First-principles data

With HISS, we obtain for a Ga3InN3As(010) slab (#8) (5.2 Å film) a calculated smallest direct gap of 1.781 eV.